Calculated properties

| Compound | Case | Theory | Remark | Result |
|---|---|---|---|---|
| monoclinic (P21/c) HfO2 with Si on 12.5% of the cation sites, with the dopants filling adjacent cation planes in turn, normal to the polar phase's a axis | stress-free, Hf28Si4O64 cell | r²SCAN+rVV10 | not checked against measurements | relative energy with respect to the ferroelectric Pca2_1 phase -19.4 meV per formula unit |
| N2O on a β-Si3N4(0001) substrate with NH2 and NH areal densities of 6.0 and 6.0 nm⁻², respectively | coverage 0.67 per nm², intact | r²SCAN+rVV10 | - | shortest nonbonded distance from O of the adsorbed species to H of the substrate surface 2.54 Å; largest change in N-O bond length on adsorption 0.002 Å; largest adsorption-induced change in N-N bond length -0.002 Å |